Ba₄PtIr₂O₁₂ in C2/m | DFT (r2SCAN) (remark: the magnetic order is undecided) | maximum atomic magnetic moment μ_max 0.96 Bohr magnetons | spontaneous magnetization 0.00 T
Cr₂GeTe₃ in P-3 | r2SCAN+rVV10 (remark: the magnetic order is undecided) | maximum atomic magnetic moment μ_max 3.58 Bohr magnetons | spontaneous magnetization 0.51 T | magnitude of the spin polarization at the Fermi level 95 % | energy change from FM to the most stable non-FM ordering 0.0 meV per magnetic atom
Fe₄Ni₂Pt in P4/mmm | DFT (r2SCAN) | maximum atomic magnetic moment μ_max 3.18 Bohr magnetons | spontaneous magnetization 1.85 T | magnitude of the spin polarization at the Fermi level 54 % | energy change from FM to the most stable non-FM ordering 20 meV per magnetic atom
Sn₃VO₅ in P1 | r2SCAN+U+rVV10 (remark: the magnetic order is undecided) | maximum atomic magnetic moment μ_max 0.74 Bohr magnetons | spontaneous magnetization 0.00 T | energy change from FM to the most stable non-FM ordering 0.0 meV per magnetic atom
Ni₂PdSnO₅ in C2/c | r2SCAN+U+rVV10 | maximum atomic magnetic moment μ_max 1.63 Bohr magnetons | spontaneous magnetization 0.00 T | magnitude of the spin polarization at the Fermi level 0.00 % | energy change from FM to the most stable non-FM ordering -21 meV per magnetic atom
Co₇Pt in Fm-3m | DFT (r2SCAN) | maximum atomic magnetic moment μ_max 2.04 Bohr magnetons | spontaneous magnetization 1.74 T | magnitude of the spin polarization at the Fermi level 68 % | energy change from FM to the most stable non-FM ordering 128 meV per magnetic atom
SrCu₄O₃ in Pmmm | DFT (r2SCAN) | maximum atomic magnetic moment μ_max 0.47 Bohr magnetons | spontaneous magnetization 0.00 T | magnitude of the spin polarization at the Fermi level 0.00 % | energy change from FM to the most stable non-FM ordering -42 meV per magnetic atom
Cu₂RuO₅ in Cc | DFT (r2SCAN) | maximum atomic magnetic moment μ_max 0.89 Bohr magnetons | spontaneous magnetization 0.00 T
BaCo₂RuO₅ in P1 | r2SCAN+U | maximum atomic magnetic moment μ_max 2.37 Bohr magnetons | spontaneous magnetization 0.05 T | magnitude of the spin polarization at the Fermi level 10 %
Mg₄Ni₃Mn₅O₁₆ in P2/m | r2SCAN+U (remark: the magnetic order is undecided) | maximum atomic magnetic moment μ_max 4.18 Bohr magnetons | spontaneous magnetization 0.36 T | energy change from FM to the most stable non-FM ordering -24 meV per magnetic atom
TiNbMn₄ in P6₃mc | DFT (r2SCAN) | maximum atomic magnetic moment μ_max 2.94 Bohr magnetons | spontaneous magnetization 0.00 T | magnitude of the spin polarization at the Fermi level 0.00 %
Ba₂ReO₃N in I4mm | DFT (r2SCAN) | maximum atomic magnetic moment μ_max 0.63 Bohr magnetons | spontaneous magnetization 0.00 T | magnitude of the spin polarization at the Fermi level 0.00 %
Ir2WO7 in Pmmm | r2SCAN+rVV10 | maximum atomic magnetic moment μ_max 0.41 Bohr magnetons | spontaneous magnetization 0.00 T | magnitude of the spin polarization at the Fermi level 0.00 % | energy change from FM to the most stable non-FM ordering -18 meV per magnetic atom
FeGa2Al in P42/mnm | DFT (r2SCAN) | maximum atomic magnetic moment μ_max 0.59 Bohr magnetons | spontaneous magnetization 0.00 T | energy change from FM to the most stable non-FM ordering -2.4 meV per magnetic atom
CuMoO₃ in R-3c | r2SCAN+U | maximum atomic magnetic moment μ_max 0.85 Bohr magnetons | spontaneous magnetization 0.22 T | magnitude of the spin polarization at the Fermi level 100 % | energy change from FM to the most stable non-FM ordering 12 meV per magnetic atom
vanadium oxyhydroxide in Pnma | r2SCAN+U | maximum atomic magnetic moment μ_max 1.53 Bohr magnetons | spontaneous magnetization 0.66 T | energy change from FM to the most stable non-FM ordering 3.7 meV per magnetic atom